Computed values

rhombohedral Ge₇S₅Se₂ [R3̄m] by PET-OMat-S (machine-learned potential) -> mean atomic volume 20.8 Å³/atom
tetragonal MoPd₈ [I4/mmm], (001) plane strained biaxially by -1.5% by r²SCAN -> elastic strain energy 4.334 meV per atom, average in-plane normal stress (+ tensile, − compressive) -3.388 GPa
orthorhombic GaAl₂BAs₄ [Imm2] by PET-OMat-S (machine-learned potential) (remark: without LO-TO splitting) -> maximum zone-center phonon frequency (no LO-TO splitting) 707 cm^-1
ZrTiNi2Si2 [R3m] by HSE06 -> mass density 5.756 g/cm^3, average nearest-neighbour interatomic distance 2.385 angstrom, lattice parameter a 3.987 angstrom, lattice constant c 19.65 angstrom, mean Ni-site bond distance (CN = 8) 2.447 angstrom
Li2SnGeSe4 [I-42m] by HSE06 -> mean atomic volume 23.2 Å³/atom
Cr3C2 [Cmcm], +2% biaxial strain in the (001) plane by r²SCAN -> distance from chromium to the furthest atom in its first coordination sphere 2.169 angstrom, strain perpendicular to the (001) plane -1.486 %
monoclinic TaSn₂S₂Se₄ [Cm] by PBEsol -> N(E) within ~0.2 eV of EF 0.207 states/eV per atom
V3Rh2Pt [P4/mmm] by HSE06 -> frequency of the lowest Γ-point optical mode (negative values denote imaginary frequencies) 77.48 cm^-1
tetragonal Cd₂Hg₂ZnTe₅ [I4̄m2] by AM05 (remark: doubtful: the gap is so narrow that the bands may be inverted) -> harmonic mean of the directional hole effective masses 0.064 m_0
Sc4Co2NiZn [R-3m], +3% uniaxial strain along [1-100] by PBEsol -> mean atomic volume 15.7 Å³/atom
rhombohedral BaAl₂HfO₆ [R32] by RPA@r²SCAN -> formation energy per atom -3.18 eV per atom
Mg2Au3Ag4 [C2/m], at 5 GPa by LDA -> N(E) within ~0.2 eV of EF 0.234 states/eV per atom
monoclinic HgCdSSe [Cm] by Stillinger-Weber (force field) -> mean atomic volume 26.4 Å³/atom
MoNi7 [Fm-3m], -4.5% biaxial strain in the (001) plane by PBEsol (remark: doubtful: the average over energy may be far from the value at the Fermi level itself, and can even change the other way) -> N(E) within ~0.2 eV of EF 1.256 states/eV per atom
Ta3Os [Pm-3n] by PET-OMat-S (machine-learned potential) -> Voigt–Reuss–Hill shear modulus 94.19 GPa, E_VRH 250.2 GPa, elastic stiffness coefficient c11 408.2 GPa, elastic stiffness coefficient c12 160.7 GPa, elastic stiffness coefficient c44 78.38 GPa, Hill-averaged Poisson ratio 0.329
Sc4ZrO [C2/c], +4.5% uniaxial strain along [100] by r²SCAN -> mean atomic volume 20.4 Å³/atom
SrPtCuZn [R3m] by r²SCAN -> N(E) within ~0.2 eV of EF 0.332 states/eV per atom, average electron speed at the Fermi level 6.562 10⁵ m/s, Voigt–Reuss–Hill shear modulus 27.62 GPa, E_VRH 72.65 GPa, elastic stiffness coefficient c11 143.0 GPa, elastic stiffness coefficient c12 67.33 GPa
cubic Rb₂SiH₆ [Fm3̄m], (111) plane strained biaxially by -3% by HSE06 -> theoretical min. direct gap 3.663 eV, harmonic mean of the directional hole effective masses 1.376 m_0, elastic strain energy 3.439 meV per atom, average in-plane normal stress (+ tensile, − compressive) -1.182 GPa
Y2Ga4AlInN8 [Amm2] by HSE06 -> theoretical band gap Eg 2.42 eV
alpha-tetrathiafulvalene (C6H4S4) [P21/c] by r²SCAN+D3(BJ) -> harmonic mean of the directional hole effective masses 2.045 m_0
rhombohedral NaBrF₂ [R3̄m] by PBEsol+D3 -> conduction-band effective mass 0.83 m_0
hexagonal UNi₆Ge₆ [P6/mmm] by HSE12 -> theoretical band gap Eg 0.00 eV
tetragonal rutile VO₂, uniaxial [110] strain of -2.25% by MN15-L -> N(E) within ~0.2 eV of EF 0.422 states/eV per atom, spin polarisation of the electronic states near the Fermi level 100 %, max. atomic spin moment ms 1.269 Bohr magnetons
orthorhombic CuPdAgIn [Pmm2] by PBEsol -> formation energy per atom -0.19 eV per atom
FePbGe [P4/mbm] by rSCAN -> total magnetic moment per atom 0.84 μB/atom
orthorhombic Pb₃ZnSSe₃ [Amm2], at 0.5 gigapascals by r²SCAN -> mean atomic volume 27.6 Å³/atom
orthorhombic AuNCO [Cmcm] by rVV10 (remark: doubtful) -> harmonic mean of the directional hole effective masses 0.515 m_0
In4S3Se2Te [Cm] by HSE06+D3(BJ) -> N(E) within ~0.2 eV of EF 0.086 states/eV per atom
TiCoCu [I4mm], +0.8% biaxial strain in the (001) plane by MACE-MPA-0 (machine-learned potential) -> mean atomic volume 13.1 Å³/atom
rhombohedral Pb₃Zn₂Te₅ [R3̄m] by PBEsol -> formation energy per atom -0.25 eV per atom
hexagonal Sc₂Co₃Ir₃B₄ [P6/mmm] by PBEsol -> mean atomic volume 11.5 Å³/atom
orthorhombic AlGaB₄ [Immm] by v2-sregTM -> reflectance at 589 nm 77.04 %, real refractive index (589 nm) 1.540, imaginary refractive index (589 nm) 4.515, real refractive index (193 nm) 2.451, imaginary refractive index (193 nm) 3.035